- one S atom on free-standing graphene with a single C vacancy whose 3 rim atoms are replaced by N: r2SCAN+rVV10 (remark: bonds of the sheet break open; the atom probably desorbs more easily than it passes) zero-point correction to the barrier to pass through the sheet from where it lands -0.01 eV
- θ-Al2O3 (space group C2/m), Hf on Al's site next to a vacancy of Al, charge -1, spin 1/2, on the Al site with 4 O at a mean 1.77 Å and the Al site with 6 O at a mean 1.93 Å, about Cs symmetry, nucleus: Al with 6 O at 1.84 to 1.97 Å, part of the defect, 3.48 Å from the atom with the most spin: HSE quadrupole coupling eQVzz/h of ²⁷Al 3.84 MHz, field-gradient asymmetry η 0.69, net spin on the atom (in its Voronoi cell) 0.000 electrons
- amorphous 5:1:3 indium-gallium-zinc oxide, In atom (bonded to 6 O; 2.61 Å from the defect) at interstitial H (charge +1; as a hydroxyl; nearest metals Ga at 2.5 Å, In at 2.6 Å, In at 2.6 Å, In at 2.9 Å and In at 3.1 Å): r²SCAN (remark: such values missed their lab check, which had only other elements; a learned potential made the glass) quadrupole coupling C_Q of ¹¹⁵In 115 MHz, field-gradient asymmetry η 0.54
- adsorbed P monomer on ML 1T-SnS₂: HSE06//r2SCAN+rVV10 (remark: the same calculation in r2SCAN+rVV10 missed its lab check on barriers) hopping diffusion barrier in the easiest direction 0.302 eV
- AlN(10-10), with one NH2 on each top Al and one H on each top N, band of the Al-N stretch of NH2 bonded to Al (2 modes per cell) at the reacting site before the step N-H* + SiMe3(NMe2) → N-SiMe3* + HNMe2, 0.9 nm² cell: GGA-PBEsol (remark: not checked against measurements; rough, from few k-points) infrared intensity (per cell, summed over both in-plane directions) 40 km/mol
- HfZrO₄ (space group Pc), F_O-Y_Zr associate, ordered alloy, lowest-energy configuration for each charge state: r²SCAN (remark: not checked against measurements) relaxation volume (charge -2, Fermi level at the valence band top) 10.4 Å³, relaxation volume (charge -2, Fermi level at the conduction band bottom) 6.2 Å³, slope of the formation energy with tensile biaxial strain in the (001) plane (charge -2, Fermi level at the valence band top) -82 meV/%, slope of the formation energy with tensile strain under uniaxial stress along [100] (charge -2, Fermi level at the valence band top) 19 meV/%
- hexagonal GaN, Cd_Ga-V_N associate, charge +1, spin 1/2, about Cs symmetry, nucleus: Ga with 3 N at 1.89 to 1.90 Å, 3.18 Å from the atom with the most spin, mean of 2 alike: PBEsol on HSE06 geometries (remark: this charge is never the stable one; the isotropic part lacks core polarization) isotropic ⁶⁹Ga hyperfine coupling a 83.4 MHz, axial ⁶⁹Ga hyperfine coupling b (A∥ = a + 2b) 26.3 MHz
- Cr at the (112̄2)[11̄00] symmetric tilt grain boundary of hcp Ru, A = 0.95 nm² per solute: RPBE (remark: only its sign in r2SCAN was checked against measurements) Rice-Wang change in the work of separation per solute atom (negative if embrittling) (solute at its most stable site on either fracture surface) -0.06 eV
- amorphous InGaZnO4 of low density (5.53 g/cm³), O atom (of those within 4 Å) whose 1s level changes most at an O vacancy (charge +2): r2SCAN with half a core hole (remark: such values missed their lab check; a learned potential made the glass; some sites include a lasting rearrangement of the glass) onset of the O K-edge absorption (where the cross-section reaches 0.25 Mb, with 1 eV broadening, calibrated to ZnO's measured peak, mean over the 3 sites where it's bonded to 2 In, 1 Ga and 1 Zn) 531.38 eV, onset of the O K-edge absorption (where the cross-section reaches 0.25 Mb, with 1 eV broadening, calibrated to ZnO's measured peak, mean over the 4 sites where it's bonded to 1 In, 1 Ga and 1 Zn) 531.58 eV, onset of the O K-edge absorption (where the cross-section reaches 0.25 Mb, with 1 eV broadening, calibrated to ZnO's measured peak, mean over the 4 sites where it's bonded to 1 In, 1 Ga and 2 Zn) 531.93 eV, centroid of the O K-edge absorption (over 528 to 548 eV, with 1 eV broadening, calibrated to ZnO's measured peak, mean over 33 sites) 538.62 eV, centroid of the O K-edge absorption (over 528 to 548 eV, with 1 eV broadening, calibrated to ZnO's measured peak, lowest of 33 sites) 537.95 eV, centroid of the O K-edge absorption (over 528 to 548 eV, with 1 eV broadening, calibrated to ZnO's measured peak, highest of 33 sites) 539.39 eV
- bilayer of GaSe-type GaInTe2 (Te-In-Ga-Te from the bottom) on GaSe-type GaInTe2 (Te-Ga-In-Te from the bottom) with its upper layer shifted 7/12 of the cell's long diagonal from AbbA AccA stacking, sites lettered from the bottom, anions in capitals, AbbA BaaB is at 1/3: r2SCAN+rVV10 (remark: not checked against measurements) energy relative to AbbA BaaB stacking 14.27 meV per unit cell, interlayer spacing between the facing atomic planes 3.516 Å
- elementary step AlH(CH₃)₂* → AlH(CH₃)* + CH₃* over the Al termination of Al₃Ta(110) in the presence of preadsorbed iodine (5.7 atoms/nm²), lateral cell area: 1.4 nm²: r2SCAN+rVV10//rev-vdW-DF2 (remark: the same calculation in rev-vdW-DF2 missed its lab check on clean surfaces' barriers; an adsorbed state may be short-lived; the layer rearranges into a higher form than its reference, and a lower one may exist; only an estimate, as no saddle converged; further bonds break past the saddle; the top lies below the separated reactants or products) activation barrier from the adsorbed reactant 0.21 eV
- gaseous ScCl3(py), name: trichloro(pyridine)scandium: binary-encounter-Bethe (BEB) theory on Hartree-Fock orbitals with an ωB97M-V threshold (remark: not checked against measurements) peak total electron-impact ionization cross section 23.4 Å², electron energy at the peak of the ionization cross section 74 eV